Simulation summary

With r²SCAN+rVV10, we obtain for a surface Al atom (bonded to 5 O; 1.9 Å below the adsorbate-free surface's top heavy atom) beside intact adsorbed CF2 on amorphous Al2O3 with 7.2 OH per nm² (coverage 0.90 per nm²) (remark: one small patch, and a learned potential made the glass; the surface is metastable, as it has a lower form; at best metastable, as a reacted form is lower; a bond of the surface opens) a shortest Al–O bond length of 1.76 Å and a largest bond length d(Al–O) of 2.07 Å.